Task: estimate the HSE result for the Li2CaAg2As2(10-11) surface (R-3m) (d_slab = 7.5 Å).
Answer: calculated smallest direct gap 0.784 eV

Q: What does DD-RSH-CAM give for a neutral Sr vacancy in Na2SrSnI6 (R3) (40-atom cell)?
A: The calculated widest gap near the Fermi level is 2.995 eV, the net spin moment of the cell is 2 μB and the largest spin moment on one atom is 0.166 μB.

Q: What does HSEsol give for Sn3Ge2 (Cm)?
A: The density of states within about 0.4 eV of the Fermi level is 0.044 states/eV per atom.

Task: estimate the WC result for MnB (Cmcm).
Answer: density of states within about 0.4 eV of the Fermi level 0.643 states/eV per atom, spin polarisation near the Fermi level 24.26 % and largest spin moment on one atom 1.636 μB

Task: estimate the PBEsol+DMFT result for a neutral missing Fe atom in BaFeCoP2 (I-4m2) (cell size N_atoms = 25).
Answer: largest lasting moment of a d shell in the paramagnet 0.187 μB and largest instantaneous moment of a d shell 1.721 μB

Task: estimate the r²SCAN result for an Ag-for-Zn substitution in ZnO (P3m1) (substitution level 1/18).
Answer: lattice constant a 3.252 Å, lattice constant c 5.271 Å, mean distance from the doped site to its 4 nearest neighbours 2.217 Å and change in volume per atom 1.559 %

Q: What does GGA-PBEsol give for LaAuO (P4/nmm)?
A: The shear modulus (Hill average) is 20.48 GPa, the Young's modulus (Hill average) is 56.79 GPa, the elastic constant C11 is 127.8 GPa, the elastic constant C12 is 58.44 GPa, the elastic constant C13 is 63.85 GPa and the elastic constant C33 is 123.5 GPa.

Task: estimate the HSE result for a Nb-for-Si substitution in low cristobalite (SiO2) (dopant: Nb, 25%) (remark: doubtful: the cells may differ in a second way, such as a distortion that only some of them made, so their differences needn't come from the stated change).
Answer: calculated widest gap near the Fermi level 3.102 eV and calculated gap between filled and empty levels 2.414 eV
As measured, undoped SiO2 (phase not stated) has a band gap of 9.0 eV (indirect).

Q: What does r²SCAN give for the HfTi2Se(110) surface (Cmcm) (d_slab = 9.9 Å)?
A: The surface energy is 2.02 J/m2.

Task: estimate the SG4 result for a Sb-for-Te substitution (4-fold site) in Sc4GeTe4 (C2/m) (substitution level 1/24).
Answer: density of states within about 0.4 eV of the Fermi level 0.224 states/eV per atom

Task: estimate the GGA-PBEsol result for AgAu3Hg4S4 (P-1) (remark: doubtful).
Answer: lattice constant b 6.935 Å and lattice constant c 7.200 Å

Task: estimate the GGA-PBEsol result for CaGa2SiN4 (I-42m).
Answer: hole mass (harmonic mean over directions) 1.006 m_e, shear modulus (Hill average) 69.47 GPa, Young's modulus (Hill average) 180.9 GPa, elastic constant C11 312.1 GPa and elastic constant C12 113.2 GPa

Q: What does optB88-vdW give for the (101) surface of HfMoN (P4/nmm) (8.8 Å film)?
A: The density of states within about 0.2 eV of the Fermi level is 0.659 states/eV per atom.

Task: estimate the SG4 result for a Cu-for-Cd substitution in CdAs2 (I4122) (substitution level 1/8).
Answer: calculated widest gap near the Fermi level 0.298 eV and calculated gap between filled and empty levels 0.000 eV
In experiments on undoped CdAs2 (tetragonal, I4122), the band gap is 1.0 eV.

Task: estimate the r²SCANh result for MgZnHf2N4 (C2).
Answer: calculated band gap 3.45 eV

Task: estimate the HSE result for Cd6SSe5 (P31m).
Answer: calculated band gap 1.66 eV

Task: estimate the r²SCAN+SOC result for the Sc4ZrAg5(101) surface (P4/mmm) (d_slab = 9.9 Å).
Answer: density of states within about 0.2 eV of the Fermi level 0.998 states/eV per atom

Q: What does PET-OMAD-S (machine-learned potential) give for Ba3ZnHgP4 (Cm)?
A: The bulk modulus is 46 GPa.

Q: What does GGA-PBEsol give for CaIn2PbBr6 (R3)?
A: The volume is 35.5 Å³/atom.

Q: What does r²SCAN+D3(BJ) give for a sheet of kermesite (Sb2OS2) (1 ML)?
A: The calculated smallest direct gap is 2.216 eV.

Task: estimate the HSE12s result for HfZr2S2Te4 (Cm).
Answer: density of states within about 0.4 eV of the Fermi level 0.146 states/eV per atom

Task: estimate the GGA-PBEsol result for a Sn-for-As substitution in Cu3AsS2Se2 (C2) (substitution level 1/4).
Answer: density of states within about 0.4 eV of the Fermi level 0.373 states/eV per atom

Q: What does GGA-PBEsol give for Ni6SnTeSe (I4mm)?
A: The formation energy is -0.25 eV/atom.

Q: What does HSE give for the Mg2LaPt2(100) surface (I4/mmm) (d_slab = 6.1 Å) (remark: doubtful)?
A: The density of states within about 0.2 eV of the Fermi level is 0.209 states/eV per atom.